Calculated properties

crystal, space group, case, method, remark, result
RuPd7, #225, "Mn substitutional on Ru, 1 in every 4 substituted", PBEsol, -, density of states within about 0.4 eV of the Fermi level 1.531 states/eV per atom; spin polarisation near the Fermi level -0.87 %; largest spin moment on one atom 3.912 μB
Mg2Ge (magnesium germanide), #157, "neutral Ge vacancy (site 2 of 2), periodic cell with 27 atoms", PBEsol, -, density of states within about 0.4 eV of the Fermi level 0.296 states/eV per atom
BaSrCl4, R-3m, -, r²SCAN, -, calculated smallest direct gap 5.942 eV
BaCuAs, #198, "(001) facet, film thickness 6.6 Å", PBEsol, -, ionization potential 2.8 eV
LaLuAl2O6, #123, -, PBEsol, -, hole mass (harmonic mean over directions) 0.804 m_e; energy of mixing from LaAlO3 and LuAlO3 in the Pm-3m structure 5.253 meV/atom
Zr2AlN, #166, "(11-20) facet, film thickness 6.4 Å", optB88-vdW, -, density of states within about 0.2 eV of the Fermi level 0.616 states/eV per atom
LaPt3Al2, Cmcm, "(110) surface, 6.3 Å film", PBEsol, -, density of states within about 0.2 eV of the Fermi level 0.608 states/eV per atom
Sc4Rh2CuZn, #166, -, r²SCAN, -, density of states within about 0.2 eV of the Fermi level 0.614 states/eV per atom
Mg2TaN3, #12, "(010) facet, film thickness 9.2 Å", HSE06, -, calculated band gap 1.5 eV
MgPd2As, #62, "(001) facet, film thickness 8.4 Å", r²SCAN, -, mean distance to the nearest neighbour 2.532 Å; distance between the film's outermost nuclei 7.295 Å; shortest distance between two atoms 2.421 Å
Ru2NiCu, #123, "(110) facet, film thickness 9.0 Å", LDA, -, density of states within about 0.2 eV of the Fermi level 1.425 states/eV per atom
Fe13Ir3, #123, -, r²SCAN, -, elastic constant C13 160.1 GPa; elastic constant C33 303.2 GPa; elastic constant C44 122.0 GPa; largest spin moment on one atom 2.985 μB; Poisson's ratio (Hill average) 0.303; longitudinal speed of sound in a polycrystal 5.515 km/s
Ga4Si2TeSe, I-4, -, PET-OMAD-S (machine-learned potential), -, volume 24 Å³ per atom
V3Cr4, #148, -, r2SCAN+rVV10, -, density of states within about 0.4 eV of the Fermi level 0.842 states/eV per atom
TaMoN, P4/nmm, "Sc substituting for Ta, 1 in 8", HSE06, -, density of states within about 0.4 eV of the Fermi level 0.194 states/eV per atom
SiGe2N4, #11, "(010) facet, film thickness 6.0 Å", PET-OMat-S (machine-learned potential), -, surface energy 2.1 J/m²
CdZn7S8, #6, "Se substitutional on S (site 6 of 8), 1 in every 16 substituted", LDA, doubtful: it includes the strain energy of another functional's geometry, substitution energy 0.6 eV
Ti6PdSn, #200, "Zr substitutional on Ti, 1 in every 24 substituted", r²SCAN, -, density of states within about 0.4 eV of the Fermi level 1.114 states/eV per atom
Rb2MgClBr3, #71, "(100) facet, film thickness 10.0 Å", r2SCAN+D3(BJ), -, surface energy 0.3 J/m²
SrIr2Si2, #139, "neutral antisite Ir on the Si sublattice, periodic cell with 45 atoms", LDA, -, density of states within about 0.4 eV of the Fermi level 0.367 states/eV per atom
Mn2ZnC, #166, "(11-20) facet, film thickness 5.6 Å", PBEsol+DMFT, -, largest lasting moment of a d shell in the paramagnet 2.876 μB; largest instantaneous moment of a d shell 3.172 μB
wurtz-stannite MgCu2SiS4, -, "Cr substitutional on Si, 1 in every 4 substituted", r²SCAN, -, net spin moment of the cell 2 μB; largest spin moment on one atom 2.396 μB
Zr4C3O, #65, -, BEEF-vdW, -, elastic Debye temperature 669.5 K
Ba3W2O9, R-3c, "Ce substituting for W, 1 in 4", PBEsol, -, lattice constant a 10.24 Å; lattice constant c 13.71 Å; mean distance from the doped site to its 3 nearest neighbours 2.056 Å; change in volume per atom 2.323 %
theta-CuGa2, P4/mmm, -, r²SCAN, -, density of states within about 0.4 eV of the Fermi level 0.246 states/eV per atom
YbCuAs2, #129, "(100) facet, film thickness 9.7 Å", r2SCAN+SOC, -, work function 4.4 eV
LiTaO2, #194, -, SevenNet-0 (machine-learned potential), -, volume 10 Å³ per atom
Hf2SSe3, #31, -, HSE06+D3, -, lattice constant a 3.706 Å; lattice constant b 6.417 Å; lattice constant c 12.73 Å; density 6.866 g/cm³; mean distance to the nearest neighbour 2.596 Å; mean spacing of the layers 6.366 Å
Ta7Nb, #139, "(100) facet, film thickness 11.6 Å", HSE06, -, density of states within about 0.2 eV of the Fermi level 0.994 states/eV per atom
Pb3Sn2Se5, -, "(010)-oriented film, slab thickness ca. 9 Å, Miller indices {100} in the underlying cubic lattice, Ge substitution at the outermost Sn positions", PBEsol, -, electron affinity 4.1 eV
TaV2Co5, #65, -, HSE06, -, calculated band gap 0.0 eV
KCuBi2S4, #4, "Ag substitutional on K, 1 in every 4 substituted", GAM, doubtful: it includes the strain energy of another functional's geometry, substitution energy 2.6 eV